Computed values

With GGA-PBEsol, we obtain for Mg2Ni3Si (R-3m) a density of states within about 0.4 eV of the Fermi energy of 0.444 states/eV per atom.

With r²SCAN, we obtain for Mg substituting for Ta in TaSi2 (P3212) (1 in 9) a density of states within about 0.4 eV of the Fermi energy of 0.261 states/eV per atom.

With HSE, we obtain for the V<sub>Pt</sub><sup>0</sup> defect in Pd<sub>2</sub>PtRu<sub>3</sub>Si<sub>3</sub> (Pm) (36-atom cell) a density of states within about 0.4 eV of the Fermi energy of 0.463 states/eV per atom.

Calculations on the Na<sub>Si</sub> defect in Nb<sub>3</sub>Si<sub>2</sub> (P4/mbm) (1 in 12) with HSE yield a density of states within about 0.4 eV of the Fermi energy of 0.397 states/eV per atom.